When the neutral hafnium vacancy (VHf) in ordered Hf0.5Ti0.5Se2 (space group P-3m1) (24 atoms per supercell, pure elements as reference) is calculated with PET-OMat-S (machine-learned potential) (remark: doubtful: it includes the strain energy of another functional's geometry), the formation energy is 6.48 eV.

When the neutral bismuth vacancy (VBi) in Rb2Mg2SbBi (space group P4mm) (24 atoms per supercell, pure elements as reference) is calculated with RPBE (remark: doubtful: it includes the strain energy of another functional's geometry), the formation energy is 2.55 eV.

When a neutral Bi vacancy in Ni3InBi (space group P-6m2) (30-atom cell, from the pure elements) is calculated with DFT-LDA (remark: doubtful: it includes the strain energy of another functional's geometry), the formation energy is 1.30 eV.

We ran MS2 on the neutral tungsten vacancy (VW) (site 1 of 2) in sodium lanthanum tungstate (space group C2) (24 atoms per supercell, pure elements as reference) (remark: doubtful: it includes the strain energy of another functional's geometry) and found that its formation energy is 11.19 eV.

We ran MACE-MPA-0 (machine-learned potential) on a neutral Co-on-Si antisite in CoNi3Si8 (space group Pm-3m) (24-atom cell, from the pure elements) and found that its formation energy is 0.26 eV.

When neutral ruthenium on the thorium site (RuTh) in ThRu2Ge2 (space group I4/mmm) (25 atoms per supercell, pure elements as reference) is calculated with GGA-PBEsol, the formation energy is 5.14 eV.

When neutral germanium on the carbon site (GeC) in Ge2Si5C (space group I-4) (32 atoms per supercell, pure elements as reference) is calculated with PET-OMAD-S (machine-learned potential), the formation energy is 0.51 eV.

We ran GGA-PBEsol on the neutral copper vacancy (VCu) (site 2 of 4) in Mg3Cu5 (space group C222) (supercell size: 32 atoms, chemical potential limit: Mg-rich) and found that its formation energy is 0.67 eV.

We ran MACE-MPA-0+D3(BJ) (machine-learned potential) on neutral tin on the silicon site (SnSi) (site 4 of 5) in SnSi5C6 (space group P3m1) (48 atoms per supercell, pure elements as reference) and found that its formation energy is 2.64 eV.

When the neutral silicon vacancy (VSi) in α-tungsten disilicide (supercell size: 27 atoms, chemical potential limit: W-rich) is calculated with GGA-PBE (remark: doubtful: it includes the strain energy of another functional's geometry), the formation energy is 2.01 eV.

We ran SevenNet-0 (machine-learned potential) on the neutral cadmium vacancy (VCd) (site 3 of 3) in PbCdTe2 (space group P1) (24 atoms per supercell, pure elements as reference) and found that its formation energy is 0.71 eV.

When the neutral silicon vacancy (VSi) (site 4 of 5) in SnGeCSi5 (space group P1) (32 atoms per supercell, pure elements as reference) is calculated with PET-OMAD-S (machine-learned potential), the formation energy is 0.78 eV.

We ran GGA-PBEsol on neutral titanium on the aluminum site (TiAl) (site 2 of 2) in TiNbRu4Al2 (space group P4/mmm) (32 atoms per supercell, pure elements as reference) and found that its formation energy is -0.11 eV.

We ran GGA-PBEsol on the neutral sulfur vacancy (VS) (site 4 of 4) in ordered Mg0.2Zn0.8S0.8Se0.2 (space group Cm) (30 atoms per supercell, pure elements as reference) and found that its formation energy is 3.78 eV.

When the neutral barium vacancy (VBa) in BaAg2As2 (space group I4/mmm) (25 atoms per supercell, pure elements as reference) is calculated with PBE+D3(BJ) (remark: doubtful: it includes the strain energy of another functional's geometry), the formation energy is 3.78 eV.

When a neutral Sn vacancy (6-fold site) in Sn4As3 (space group R-3m) (28-atom cell, Sn-rich) is calculated with optB88-vdW (remark: doubtful: it includes the strain energy of another functional's geometry), the formation energy is 0.90 eV.

We ran GGA-PBEsol on neutral cadmium on the tellurium site (CdTe) in ordered Cd0.5Zn0.5Se0.5Te0.25S0.25 (space group P3m1) (32 atoms per supercell, pure elements as reference) and found that its formation energy is 3.02 eV.

When the neutral magnesium vacancy (VMg) in chalcopyrite magnesium silicon nitride (32 atoms per supercell, pure elements as reference) is calculated with PET-OMat-S (machine-learned potential), the formation energy is 5.54 eV.

We ran MACE-MPA-0 (machine-learned potential) on neutral rhodium on the lead site (RhPb) (8-fold site) in shandite-type Rh3Pb2Se2 (28 atoms per supercell, pure elements as reference) and found that its formation energy is 1.95 eV.

When a neutral Sn-on-Ti antisite (site 2 of 3) in Ti5SnN6 (space group C2/m) (24-atom cell, from the pure elements) is calculated with GGA-PBE, the formation energy is 6.66 eV.

When neutral silicon on the tin site (SiSn) (site 2 of 2) in Sn4Ge2HfSiO16 (space group Fmmm) (24 atoms per supercell, pure elements as reference) is calculated with GGA-PBEsol (remark: doubtful: it includes the strain energy of another functional's geometry), the formation energy is -2.68 eV.

When a neutral Ga-on-Li antisite in LiGa (space group Fd-3m) (32-atom cell, Li-rich) is calculated with DFT-LDA (remark: doubtful: it includes the strain energy of another functional's geometry), the formation energy is 1.95 eV.

When a neutral S vacancy (next to 1 Mo and 2 Zr) in ZrMoS4 (space group Pmma) (24-atom cell, from the pure elements) is calculated with rSCAN (remark: doubtful: it includes the strain energy of another functional's geometry), the formation energy is 2.03 eV.

When the neutral phosphorus self-interstitial (P_i) in Al3NP2 (space group C222) (24 atoms per supercell, pure elements as reference) is calculated with AM05 (remark: doubtful: it includes the strain energy of another functional's geometry), the formation energy is 2.22 eV.

We ran MACE-MPA-0 (machine-learned potential) on the neutral nickel vacancy (VNi) (site 3 of 3) in ordered Hf0.5Zr0.5NiAl (space group P-62m) (36 atoms per supercell, pure elements as reference) and found that its formation energy is 1.75 eV.

We ran GGA-PBEsol on a neutral Ta vacancy in rock-salt TaC (space group Fm-3m) (32-atom cell, Ta-rich) and found that its formation energy is 4.56 eV.

We ran WC on the neutral boron vacancy (VB) in Cu4BN2Cl (space group P4/mmm) (32 atoms per supercell, pure elements as reference) (remark: doubtful: it includes the strain energy of another functional's geometry) and found that its formation energy is 1.25 eV.

When a neutral Si vacancy in NbSiC2 (space group R3m) (28-atom cell, from the pure elements) is calculated with r²SCAN, the formation energy is 3.25 eV.

We ran PET-OMAD-S (machine-learned potential) on a neutral W vacancy in WMoO2S2 (space group P-6m2) (24-atom cell, from the pure elements) (remark: doubtful: it includes the strain energy of another functional's geometry) and found that its formation energy is 5.70 eV.

When a neutral Cd vacancy in CdZn3S2Se2 (space group P3m1) (32-atom cell, from the pure elements) is calculated with PBE+D3 (remark: doubtful), the formation energy is 2.44 eV.

We ran MEAM (force field) on a neutral rhodium vacancy (VRh) (site 2 of 2) in rhodium metal (space group P63/mmc) (36 atoms per supercell, pure elements as reference) and found that its formation energy is 2.68 eV.

When neutral tin on the germanium site (SnGe) (site 1 of 7) in ordered Sn0.125Ge0.875 (space group Pmm2) (supercell size: 32 atoms, chemical potential limit: Sn-rich) is calculated with MACE-MPA-0 (machine-learned potential), the formation energy is 0.24 eV.